DFT results

compound	space group	functional	average distance from Hf to its 15 nearest neighbors [Å]	average distance from Zr to its 15 nearest neighbors [Å]
ordered Hf0.5Zr1.5Co2Zn	C2, No. 5	r²SCAN	2.978	2.983